DFT results

compound & symmetry & functional & result \\
\hline
Cs$_5$Ti$_2$S$_6$ & C2/c, no. 15 & r²SCAN+rVV10 & calculated least direct gap 1.36 eV \\
Cu2Fe3Ti(PO4)6 & P1 & HSE06 & calculated least direct gap 0.37 eV \\
AgAlCr$_4$S$_8$ & F$\bar{4}$3m, no. 216 & HSE06 & calculated least direct gap 2.37 eV \\
SrHBr3 & Pna21 & r²SCAN+rVV10 & calculated least direct gap 4.94 eV \\
NaCr(SeO$_4$)$_2$ & C2/m, no. 12 & r²SCAN & calculated least direct gap 2.71 eV \\
KRuF6 & R-3m & HSE06 & calculated least direct gap 3.90 eV \\
Ba$_2$ZnUSe$_5$ & Cmc2$_1$, no. 36 & r²SCAN+rVV10 & calculated least direct gap 0.74 eV; calculated band gap with spin-orbit coupling 0.39 eV \\
Cs3KSe2 & P-4m2 & HSE06 & calculated least direct gap 2.70 eV; calculated band gap with spin-orbit coupling 2.56 eV \\
Cs$_3$CeSc$_2$S$_6$ & C2/m, no. 12 & HSE06 & calculated least direct gap 2.51 eV \\
PbAs$_2$O$_4$ (lead metaarsenite) & P2$_1$/c, no. 14 & HSE06 & calculated least direct gap 3.97 eV; calculated band gap with spin-orbit coupling 3.79 eV; calculated least direct gap with spin-orbit coupling 3.79 eV \\
Tl$_4$V$_2$O$_7$ (thallium pyrovanadate) & P$\bar{3}$m1, no. 164 & GW (G0W0 from r²SCAN) & calculated least direct gap 4.14 eV; quasiparticle weight at valence top 0.79; quasiparticle weight at conduction bottom 0.81; calculated band gap with spin-orbit coupling 3.89 eV; calculated least direct gap with spin-orbit coupling 3.93 eV \\
CsRh(HF$_2$)F$_4$ & P$\bar{1}$, no. 2 & HSE06 & calculated least direct gap 2.60 eV \\
C4H6N6O3 & C2/c & HSE06 & calculated least direct gap 3.46 eV; calculated band gap with spin-orbit coupling 3.45 eV \\
KIrHCl6 & P1 & HSE06 & calculated least direct gap 1.50 eV \\
KGdSe$_2$ & R$\bar{3}$m, no. 166 & HSE06 & calculated least direct gap 2.76 eV \\
Na$_3$FeSiO$_4$(CO$_3$) & P2$_1$/m, no. 11 & HSE06 & calculated least direct gap 4.12 eV \\